Simulation summary

formula, symmetry, theory, D_calc [g cm⁻³], signed distance to the hull of all other phases (positive above) [meV/atom], cohesion energy [eV per atom]
Au2 Ba1 P4, Fddd, r2SCAN+rVV10, 6.63, 38, 3.96